Computed values

1. an O vacancy with added 2 F near the interface of nitrided SiO2 on the polar faces of 4H-SiC, 0.9 Å into the amorphous SiO2 from interface 1, the Si face, (0001), of 4H-SiC against nitrided SiO2: HISS (remark: one site in one model; not checked against measurements) −ΔE for the capture of 2 free F atoms, with q = 0 before and after capture 11.13 eV, binding energy (positive if bound) relative to 2 free F atoms (Fermi level at the VBM of 4H-SiC) 9.98 eV, binding energy (positive if bound) relative to 2 free F atoms (Fermi level at mid-gap of 4H-SiC) 11.13 eV, binding energy (positive if bound) relative to 2 free F atoms (Fermi level at the CBM of 4H-SiC) 11.13 eV
2. O vacancy with added 2 F near the interface of SiO2 on Si0.75Ge0.25(001) strained to Si, depth in a-SiO₂ = 1.8 Å, relative to interface 1: HSE06 (remark: one site in one model; its depth differs with its charge; not checked against measurements) −ΔE for the capture of 2 free F atoms, with q = 0 before and after capture 10.38 eV, binding energy of 2 F atoms with respect to free atoms, positive for bound, Fermi level at the Si₀.₇₅Ge₀.₂₅ valence-band edge 10.38 eV, Eb relative to 2 isolated F atoms (Eb > 0 if bound), EF at midgap of Si₀.₇₅Ge₀.₂₅ 10.38 eV, Eb relative to 2 isolated F atoms (Eb > 0 if bound), EF at the conduction band minimum of Si₀.₇₅Ge₀.₂₅ 10.38 eV
3. an O vacancy with added 2 F near the interface of amorphous HfO2 on amorphous SiO2, 1.5 Å into the amorphous SiO2 from interface 1: HSE06 (remark: one site in one model; not checked against measurements) −ΔE for the capture of 2 free F atoms, with q = 0 before and after capture 11.00 eV, E_bind(2 F) referenced to free atoms, positive for binding, at EF = EV of a-HfO₂ 4.15 eV, energy required to remove 2 F as free atoms, with EF at the mid-gap of amorphous HfO₂ 9.70 eV, Eb relative to 2 free F atoms (positive if bound), EF at the CBM of a-HfO₂ 11.00 eV
4. V_As+2F defect near the interface of Al₂O₃ on In₀.₅Ga₀.₅As(001) with an As-terminated surface, d = 1.1 Å into In₀.₅Ga₀.₅As, interface 1: upper As-term. In₀.₅Ga₀.₅As(001)/Al₂O₃: HISS (remark: one site in one model; not checked against measurements) −ΔE for the capture of 2 free F atoms, with q = +1 before and after capture 11.26 eV, −ΔE for the capture of 2 free F atoms, with q = 0 before and after capture 11.21 eV, −ΔE for the capture of 2 free F atoms, with q = -1 before and after capture 11.64 eV, binding energy of 2 F atoms with respect to free atoms, positive for bound, Fermi level at the In₀.₅Ga₀.₅As valence-band edge 10.48 eV, Eb relative to 2 isolated F atoms (Eb > 0 if bound), EF at midgap of In₀.₅Ga₀.₅As 11.26 eV, Eb relative to 2 isolated F atoms (Eb > 0 if bound), EF at the conduction band minimum of In₀.₅Ga₀.₅As 11.26 eV